Compound, Space group, System, Functional, Remark, Result
rutile SnO2, -, "substitutional Bi on the Sn site (Bi_Sn), q = -1", DFT (r2SCAN), such values missed their lab check, "mean initial-state O 1s binding energy shift of 2 atoms at 2.2 Å from the defect centre, relative to the pristine crystal -0.70 eV; mean initial-state O 1s binding energy shift of 4 atoms at 2.3 Å from the defect centre, relative to the pristine crystal -0.85 eV; mean initial-state O 1s binding energy shift of 4 atoms at 3.6 Å from the defect centre, relative to the pristine crystal -0.24 eV"
monoclinic ZrO2, P21/c, "N on O's site next to a vacancy of O, charge -1, on the O site with 4 Zr at 2.15 to 2.27 Å", DFT (r2SCAN), such values missed their lab check, initial-state O 1s core-level binding energy shift relative to the pristine crystal for an atom 3.3 Å from the defect center -0.24 eV; initial-state O 1s core-level binding energy shift relative to the pristine crystal for an atom 3.9 Å from the defect center -0.09 eV; initial-state O 1s core-level binding energy shift relative to the pristine crystal for an atom 4.0 Å from the defect center -0.17 eV; initial-state O 1s core-level binding energy shift relative to the pristine crystal for an atom 5.4 Å from the defect center -0.26 eV
monoclinic HfO2, P21/c, "interstitial Li, charge +1", DFT (r2SCAN), such values missed their lab check, "initial-state O 1s core-level binding energy shift relative to the pristine crystal for an atom 1.8 Å from the defect center 0.36 eV; initial-state O 1s core-level binding energy shift relative to the pristine crystal for an atom 1.9 Å from the defect center 0.32 eV; initial-state ΔEB(O 1s), defective minus perfect crystal, for a single atom 2.1 Å from the defect centre (lower signed value of 2 site types there) 0.25 eV; O 1s BE(defective) − BE(pristine), initial state only, single atom, higher-valued of 2 kinds of site at 2.1 Å from the defect centre 0.32 eV; initial-state O 1s core-level binding energy shift relative to the pristine crystal for an atom 2.2 Å from the defect center 0.29 eV; initial-state O 1s core-level binding energy shift relative to the pristine crystal for an atom 2.8 Å from the defect center 0.20 eV"
InGaZnO4, P2/m, "complex of substitutional Hf on the In site and an O self-interstitial (Hf_In–O_i), Ga and Zn in ordered rows, defect charge +1, In site: In–O 2.17–2.23 Å (×6), and O site: O–Ga 1.94 Å (×1), O–In 2.21–2.23 Å (×3)", DFT (r2SCAN), such values missed their lab check, "initial-state O 1s core-level binding energy shift relative to the pristine crystal for an atom 1.1 Å from the defect center 1.69 eV; initial-state O 1s core-level binding energy shift relative to the pristine crystal for an atom 2.1 Å from the defect center 1.62 eV; mean initial-state O 1s binding energy shift of 2 atoms at 2.2 Å from the defect centre, relative to the pristine crystal 0.22 eV; mean initial-state O 1s binding energy shift of 2 atoms at 2.3 Å from the defect centre, relative to the pristine crystal 0.38 eV; initial-state ΔEB(O 1s), defective minus perfect crystal, for a single atom 3.1 Å from the defect centre (lower signed value of 2 site types there) 0.17 eV; O 1s BE(defective) − BE(pristine), initial state only, single atom, higher-valued of 2 kinds of site at 3.1 Å from the defect centre 0.28 eV"
low quartz (SiO2), -, "complex of substitutional Ge on the Si site and a vacant O site (Ge_Si–Vac_O), q = +2", DFT (r2SCAN), such values missed their lab check; an unsure alignment, initial-state O 1s core-level binding energy shift relative to the pristine crystal for an atom 2.3 Å from the defect center 1.82 eV; initial-state Si 2p core-level binding energy shift relative to the pristine crystal for an atom 2.3 Å from the defect center 2.35 eV; initial-state O 1s core-level binding energy shift relative to the pristine crystal for an atom 2.4 Å from the defect center 1.90 eV; initial-state O 1s core-level binding energy shift relative to the pristine crystal for an atom 2.5 Å from the defect center 1.88 eV; initial-state O 1s core-level binding energy shift relative to the pristine crystal for an atom 2.7 Å from the defect center 3.06 eV; initial-state O 1s core-level binding energy shift relative to the pristine crystal for an atom 3.1 Å from the defect center 2.84 eV
wurtzite ZnO, P6_3mc, "substitutional P on the O site (P_O), q = -1", DFT (r2SCAN), such values missed their lab check, "mean initial-state O 1s binding energy shift of 3 atoms at 3.3 Å from the defect centre, relative to the pristine crystal -0.50 eV; initial-state ΔEB(O 1s) w.r.t. perfect crystal (avg. of 3 atoms at r = 3.4 Å from defect center, lower-valued of 2 site types at this r) -0.51 eV; O 1s BE(defective) − BE(pristine), initial state only, 4-atom mean for the higher-valued of 2 kinds of site at 3.4 Å from the defect centre -0.45 eV"
HfZrO4, Pc, "complex of a vacant O site and a vacant Zr site (Vac_O–Vac_Zr), polar o-phase, (001) planes stacked Hf/Zr/Hf/Zr, q = -2, O site with 2 × d(Zr–O) of 2.04–2.16 Å and 1 × d(Hf–O) of 2.13 Å", DFT (r2SCAN), such values missed their lab check, initial-state O 1s core-level binding energy shift relative to the pristine crystal for an atom 3.8 Å from the defect center -0.19 eV
beta-Ga2O3, C2/m, "complex of substitutional Mg on the Ga site and the H interstitial (Mg_Ga–H_i), charge state 0, at the Ga site coordinated by 6 O at 1.94–2.07 Å", DFT (r2SCAN), such values missed their lab check, initial-state O 1s core-level binding energy shift relative to the pristine crystal for an atom 3.3 Å from the defect center 0.30 eV; initial-state O 1s core-level binding energy shift relative to the pristine crystal for an atom 3.4 Å from the defect center -0.47 eV; initial-state O 1s core-level binding energy shift relative to the pristine crystal for an atom 3.6 Å from the defect center 0.15 eV
alpha-Al2O3, R-3c, "complex of substitutional C on the O site and substitutional Ge on the Al site (C_O–Ge_Al), q = -1", DFT (r2SCAN), such values missed their lab check, "initial-state ΔEB(O 1s), defective minus perfect crystal, for a single atom 2.3 Å from the defect centre (lower signed value of 2 site types there) -0.71 eV; O 1s BE(defective) − BE(pristine), initial state only, single atom, higher-valued of 2 kinds of site at 2.3 Å from the defect centre 0.12 eV; initial-state ΔEB(O 1s), defective minus perfect crystal, for a single atom 2.4 Å from the defect centre (lower signed value of 2 site types there) -0.49 eV; O 1s BE(defective) − BE(pristine), initial state only, single atom, higher-valued of 2 kinds of site at 2.4 Å from the defect centre 0.11 eV; initial-state O 1s core-level binding energy shift relative to the pristine crystal for an atom 2.8 Å from the defect center -0.91 eV; initial-state O 1s core-level binding energy shift relative to the pristine crystal for an atom 2.9 Å from the defect center 0.07 eV"
c-In2O3, -, "complex of substitutional N on the O site and substitutional Si on the In site (N_O–Si_In), charge state 0, at the In site coordinated by 6 O at 2.13–2.23 Å", DFT (r2SCAN), such values missed their lab check, "initial-state ΔEB(O 1s), defective minus perfect crystal, for a single atom 3.6 Å from the defect centre (lower signed value of 2 site types there) -0.17 eV; O 1s BE(defective) − BE(pristine), initial state only, 2-atom mean for the higher-valued of 2 kinds of site at 3.6 Å from the defect centre -0.03 eV; initial-state ΔEB(O 1s), defective minus perfect crystal, for a single atom 3.7 Å from the defect centre (lower signed value of 2 site types there) -0.70 eV; O 1s BE(defective) − BE(pristine), initial state only, single atom, higher-valued of 2 kinds of site at 3.7 Å from the defect centre -0.16 eV; initial-state O 1s core-level binding energy shift relative to the pristine crystal for an atom 4.2 Å from the defect center 0.30 eV; initial-state O 1s core-level binding energy shift relative to the pristine crystal for an atom 4.8 Å from the defect center 0.32 eV"
cubic Y2O3, -, "complex of substitutional N on the O site and a vacant O site (N_O–Vac_O), q = -1", DFT (r2SCAN), such values missed their lab check, "initial-state ΔEB(O 1s), defective minus perfect crystal, for a single atom 3.9 Å from the defect centre (lower signed value of 2 site types there) -0.34 eV; O 1s BE(defective) − BE(pristine), initial state only, single atom, higher-valued of 2 kinds of site at 3.9 Å from the defect centre -0.22 eV; initial-state ΔEB(O 1s), defective minus perfect crystal, for a single atom 4.4 Å from the defect centre (lower signed value of 2 site types there) -0.32 eV; O 1s BE(defective) − BE(pristine), initial state only, single atom, higher-valued of 2 kinds of site at 4.4 Å from the defect centre -0.24 eV"
rutile GeO2, P42/mnm, "interstitial H, charge +1", DFT (r2SCAN), such values missed their lab check, "initial-state O 1s core-level binding energy shift relative to the pristine crystal for an atom 1.0 Å from the defect center 2.05 eV; initial-state O 1s core-level binding energy shift relative to the pristine crystal for an atom 1.9 Å from the defect center 0.50 eV; mean initial-state O 1s binding energy shift of 2 atoms at 2.1 Å from the defect centre, relative to the pristine crystal 0.39 eV; initial-state Ge 2p core-level binding energy shift relative to the pristine crystal for an atom 2.3 Å from the defect center 0.52 eV; mean initial-state O 1s binding energy shift of 2 atoms at 2.3 Å from the defect centre, relative to the pristine crystal 0.37 eV; mean initial-state Ge 2p binding energy shift of 2 atoms at 2.4 Å from the defect centre, relative to the pristine crystal 0.59 eV"
alpha-SnO, P4/nmm, "vacancy of O, charge +2", DFT (r2SCAN), such values missed their lab check, "initial-state ΔEB(O 1s) w.r.t. perfect crystal (avg. of 2 atoms at r = 2.4 Å from defect center, lower-valued of 2 site types at this r) 0.46 eV; O 1s BE(defective) − BE(pristine), initial state only, single atom, higher-valued of 2 kinds of site at 2.4 Å from the defect centre 0.53 eV; initial-state O 1s core-level binding energy shift relative to the pristine crystal for an atom 2.5 Å from the defect center 0.54 eV; mean initial-state O 1s binding energy shift of 2 atoms at 3.8 Å from the defect centre, relative to the pristine crystal 0.53 eV; mean initial-state O 1s binding energy shift of 2 atoms at 3.9 Å from the defect centre, relative to the pristine crystal 0.57 eV"
cuprite (Cu2O), -, "substitutional Na on the Cu site (Na_Cu), q = 0", DFT (r2SCAN), such values missed their lab check, "mean initial-state O 1s binding energy shift of 2 atoms at 2.1 Å from the defect centre, relative to the pristine crystal -0.90 eV; mean initial-state O 1s binding energy shift of 5 atoms at 3.5 Å from the defect centre, relative to the pristine crystal 0.10 eV"